When YP₂ (space group P6/mmm) is calculated with LAK, the electronic density of states near the Fermi level (within about 0.2 eV) is 0.355 states/eV per atom and the average vF is 9.768 10⁵ m/s. We ran WC on Hg (space group P6/mmm) (+0.8% strain applied along the [0001] axis) (remark: doubtful) and found that its electronic density of states near the Fermi level (within about 0.2 eV) is 0.186 states/eV per atom. When a sheet of TiVO4 is calculated with PW91, the electronic density of states near the Fermi level (within about 0.2 eV) is 0.550 states/eV per atom, the near-EF spin polarization is 99.94 % and the largest single-site spin moment (m_max) is 0.849 μB. When SiGe2C (space group P-4m2) (+1.5% uniaxial strain along [100], other dimensions held) is calculated with GGA-PBEsol, the electronic density of states near the Fermi level (within about 0.2 eV) is 0.074 states/eV per atom, the strain energy is 2.056 meV per atom and the uniaxial stress (+ tensile, − compressive) is 2.912 GPa. We ran r²SCAN on ZrTi3Si4 (space group Pm) (-3% uniaxial strain along [010]) and found that its electronic density of states near the Fermi level (within about 0.2 eV) is 0.295 states/eV per atom. When IrCo (space group R-3m) (+1.6% uniaxial strain along [11-20]) is calculated with DFT-LDA (remark: not the ground state), the electronic density of states near the Fermi level (within about 0.2 eV) is 1.496 states/eV per atom, the average vF is 3.776 10⁵ m/s, the near-EF spin polarization is -5.81 %, the largest single-site spin moment (m_max) is 1.301 μB, the strain energy is 4.721 meV per atom and the uniaxial stress (+ tensile, − compressive) is 7.709 GPa. When TaMoCo₂ (space group Cmmm) is calculated with GGA-PBE, the electronic density of states near the Fermi level (within about 0.2 eV) is 0.917 states/eV per atom and the average vF is 4.011 10⁵ m/s. We ran TPSS on Fe₆PtNi (space group P4/mmm) and found that its electronic density of states near the Fermi level (within about 0.2 eV) is 0.903 states/eV per atom, its near-EF spin polarization is -62.10 % and its largest single-site spin moment (m_max) is 2.721 μB.